DFT results

Q: What does PET-OMat-S (machine-learned potential) give for MgHg3SeTe3 in R3m (+1.6% biaxial strain in the (0001) plane, other dimensions held) (remark: without LO-TO splitting)?
A: The maximum zone-center phonon frequency (no LO-TO splitting) is 239 cm⁻¹.

Task: estimate the LDA result for L12 Pd3Ag (biaxial ε∥ = -0.75%, (001) plane) (remark: doubtful).
Answer: avg. Fermi velocity vF 3.036 10⁵ m/s

Q: What does rev-vdW-DF2 give for monoclinic ordered WS1.2Se0.8 in #8 (remark: doubtful: it includes the strain energy of another functional's geometry)?
A: The ΔHf is -0.81 eV per atom.

Task: estimate the r2SCAN result for rhombohedral MgZn6Se6Te in #160.
Answer: ΔHf -0.84 eV per atom